r2SCAN+rVV10 predicts that the reaction MeSO3H → O3SMe* + H* (by O-H scission; MeSO3H = methanesulfonic acid) on bare Ru(0001) (1.01 nm² cell) (remark: this method missed its lab check on barriers; a lower, reacted state exists) has a surface reaction barrier starting from the adsorbed state of 0.07 eV.

rev-vdW-DF2//r2SCAN+rVV10 predicts that the reaction MoCl5 → MoCl4* + Cl* at a full inhibitor layer of 1,3-diisopropylimidazol-2-ylidene (bound by IiPr → C9H15N2* + ½ H2; 1.7 per nm²), less one molecule per cell, on bare (100) face of TiN (simulation cell cross-section 1.78 nm²) (remark: not checked against measurements; its electronic state is in doubt) has a transition-state energy relative to the separated reactants of -5.00 eV, a surface reaction barrier starting from the adsorbed state of 0.81 eV, an inhibitor-induced shift in transition-state energy (inhibited minus uninhibited surface, each at its best site) of -0.17 eV and a reaction energy before product desorption, relative to the separated reactants of -5.95 eV.

optB88-vdW//r2SCAN+rVV10 gives the reaction [C2H5O]* + Hf(NEtMe)4 → NEtMe* + [C2H5O]Hf(NEtMe)3 (Hf(NEtMe)4 = tetrakis(ethylmethylamido)hafnium) at a full inhibitor layer of ethanol (bound by EtOH + OH* → C2H5O* + H2O; 5.9 per nm²), less one molecule per cell, on amorphous HfO2 with 6.7 OH per nm² (1.19 nm² cell) (remark: not checked against measurements; crowded by its periodic images; from a constrained structure, not a true saddle; one patch of a glass that a learned potential made) a surface reaction barrier starting from the adsorbed state of 2.13 eV.

transition-state theory on rev-vdW-DF2//r2SCAN+rVV10 gives the reaction [C6H6N]* + SiH3(NSi2H6) → NSi2H6* + [C6H6N]SiH3 at a full inhibitor layer of aniline (bound by aniline → C6H6N* + ½ H2; 5.4 per nm²), less one molecule per cell, on Cu(111) (clean surface) (1.48 nm² supercell, gas pressure 10 Pa) (remark: not checked against measurements; a higher saddle may lie on the way; from a constrained structure, not a true saddle; other bonds change too; the by-product is still bonded; the top may be a constrained point on the way into the layer; with estimated vibrations) a log10(net TOF / s⁻¹) at 150 °C, without competing reactions of -25.0, a log10(net TOF / s⁻¹) at 250 °C, without competing reactions of -20.2 and a log10(net TOF / s⁻¹) at 350 °C, without competing reactions of -16.9.

optB88-vdW//r2SCAN+rVV10 predicts that the reaction Mo(cht)(CO)3 → Mo(cht)(CO)2* + CO* (Mo(cht)(CO)3 = tricarbonyl(cycloheptatriene)molybdenum) at a full inhibitor layer of butanal (bound by butanal → C4H7O* + ½ H2; 4.0 per nm²), less one molecule per cell, on W(110) (clean surface) (simulation cell cross-section 1.48 nm²) (remark: not checked against measurements; a higher saddle may lie on the way; from a constrained structure, not a true saddle; the inhibitors move aside, over an unknown barrier) has a transition-state energy relative to the separated reactants of -1.98 eV, a surface reaction barrier starting from the adsorbed state of 0.53 eV and an inhibitor-induced shift in transition-state energy (inhibited minus uninhibited surface, each at its best site) of 2.83 eV.

transition-state theory on HSE06-D3(BJ)//r2SCAN+rVV10 gives the reaction [C2H3O2]* + RuCpEt(CO)2 → [C2H3O2]Ru(C5H5)Et(CO)* + CO (RuCpEt(CO)2 = dicarbonyl(cyclopentadienyl)(ethyl)ruthenium) at a full inhibitor layer of acetic acid (bound by AcOH + OH* → C2H3O2* + H2O; 3.4 per nm²) on amorphous SiO₂ with 4.1 OH per 100 Å² of surface (1.45 nm² supercell, gas pressure 10 Pa) (remark: not checked against measurements; an unconfirmed saddle; one patch of a glass that a learned potential made; the slab has a lower form; with estimated vibrations) a log10(net TOF / s⁻¹) at 150 °C, without competing reactions of -23.8, a log10(net TOF / s⁻¹) at 250 °C, without competing reactions of -19.5 and a log10(net TOF / s⁻¹) at 350 °C, without competing reactions of -16.5.